Computed values

Si(110)–H surface, gain peak (mostly the Si-H stretch of SiH bonded to Ge and two Si) in the infrared difference spectrum (after less before, reacting groups only, field normal to the surface, 20 cm-1 line width) of the step H* + H* → H2(g) (at two bonded surface atoms (Ge-H and Ge-H)), 1.3 nm² cell
functional: r2SCAN+rVV10
remark: not checked against measurements; the product may have lower forms
height-matched single-line IR intensity gained per simulation cell: 10 km/mol